Computed values

Task: estimate the r2SCAN+rVV10 with HSE06 band edges result for hexagonal WC (10-10) on a cubic SrS (100) substrate (remark: this method failed a lab check: a barrier's change between two metals on one substrate).
Answer: electron barrier 1.82 eV and hole barrier 1.60 eV

Task: estimate the HSE06+SOC result for Al0.6875Ga0.3125As0.375Sb0.625/In0.125Ga0.875As0.4375Sb0.5625 (substrate: InP(001)).
Answer: electron barrier from the first layer into the second -0.556 eV, hole barrier from the first layer into the second -0.268 eV, calculated first layer's gap 1.392 eV and calculated second layer's gap 0.568 eV

Task: estimate the r2SCAN+rVV10 result for hexagonal WC (10-10) grown on cubic CdTe (100) (remark: this method failed a lab check: work of separation).
Answer: work of separation 1.35 J/m²

Task: estimate the r2SCAN+rVV10 result for the KC2H3O3 homobilayer.
Answer: work of separation 0.21 J/m², shear stiffness 18.4 GPa/nm and gap between the layers' outermost nuclei 0.422 Å

Q: What does r2SCAN+rVV10 give for face-centered cubic Ac (100) grown on defect chalcopyrite ZnAl2Se4 (100)?
A: The shortest distance across is 3.07 Å and the interface dipole is -2.13 eV.

Task: estimate the r2SCAN+rVV10 result for Fm-3m K2O(111) on Fm-3m Rb2Te(111).
Answer: work of separation 0.24 J/m², shortest distance across 2.76 Å and interface dipole -0.51 eV

Q: What does r2SCAN with HSE06 band edges give for HfSn on β-Ga2O3(100) (remark: this method failed its lab check)?
A: The electron barrier is 0.00 eV and the hole barrier is 4.19 eV.

Q: What does r2SCAN+rVV10 with HSE06 band edges give for tetragonal CdZnTe2 (001) [zincblende (100)]/cubic GaSb (100), lattice match 2 (remark: not checked against measurements)?
A: The valence offset (film less substrate) is -0.54 eV and the conduction offset (film less substrate) is 0.37 eV.

Q: What does r2SCAN+rVV10 give for TiSi2 (111) (Fddd) grown on trigonal MgBe2N2 (10-11) (remark: this method failed a lab check: work of separation)?
A: The work of separation is 0.75 J/m².

Q: What does r2SCAN+rVV10 with HSE06 band edges give for Pm-3m ScRh3(110) on R3c BiFeO3(11-20) (remark: this method failed a lab check: a barrier's change between two metals on one substrate)?
A: The electron barrier is 1.35 eV and the hole barrier is 2.03 eV.

Q: What does r2SCAN+rVV10 give for Bi(0001) on V-ended V3Si(001) (A15 structure)?
A: The work of separation is 1.74 J/m², the work of adhesion (at most twice the metal's surface energy) is 0.62 J/m², the contact angle is 0 degrees and the spacing is 1.46 Å.

Q: What does r2SCAN+rVV10 give for orthorhombic Si2CN4 (100) grown on cubic NiAl (110) (remark: this method missed its lab check)?
A: The static permittivity of the film along the normal is 5.12.

Task: estimate the r2SCAN with HSE06 band edges result for ZrSi2 on SiGe (001).
Answer: electron barrier 0.64 eV and hole barrier 0.39 eV

Task: estimate the r2SCAN+rVV10 with HSE06 band edges result for monoclinic ZrO2 (11-1)/cubic CsPbF3 (100).
Answer: valence offset (film less substrate) -1.68 eV

Task: estimate the r2SCAN meta-GGA result for PdCu3 on α-Ga2O3(0001).
Answer: interface energy 1.77 J/m²

Task: estimate the r2SCAN meta-GGA result for ZrSi2 on ZnSe (110).
Answer: interface energy 0.39 J/m²

Q: What does r2SCAN+rVV10 give for Fm-3m TaC(100) on P-3m1 BaMg2P2(0001) (remark: this method failed a lab check: work of separation)?
A: The work of separation is 0.95 J/m².

Q: What does r2SCAN with HSE06 band edges give for VCoSi on GaAs (001) (remark: this method failed its lab check)?
A: The electron barrier is 0.73 eV and the hole barrier is 0.50 eV.

Q: What does r2SCAN meta-GGA give for PtV on an a-HfSiO4 substrate (remark: a learned potential made the glass; this method failed a lab check: effective work function on HfO₂)?
A: The effective work function is 4.429 eV.

Task: estimate the r2SCAN with HSE06 band edges result for C49-TiSi2 on Si (111), with segregated C (remark: this method failed its lab check).
Answer: electron barrier 0.49 eV and hole barrier 0.63 eV

Task: estimate the r2SCAN+rVV10 result for Pmmn Ag3Sn(100) on Cmce FeSi2(110).
Answer: shortest distance across 2.46 Å and interface dipole -0.29 eV

Q: What does r2SCAN+rVV10 with HSE06 band edges give for P42/mnm CoGa3(001) on Immm RbO(001) (remark: this method failed a lab check: a barrier's change between two metals on one substrate)?
A: The electron barrier is 2.66 eV and the hole barrier is 0.83 eV.

Q: What does r2SCAN+rVV10 with HSE06 band edges give for tetragonal Ni2B (110) on a tetragonal TlSe (100) substrate (remark: this method failed a lab check: a barrier's change between two metals on one substrate)?
A: The electron barrier is 0.13 eV and the hole barrier is 0.39 eV.

Task: estimate the r2SCAN+rVV10 result for the monolayer GeS/VTe2 interface.
Answer: unrelaxed work of separation 0.318 J/m², spacing 3.373 Å, work function of the contact 4.805 eV and change of vacuum level on adding the sheet 0.045 eV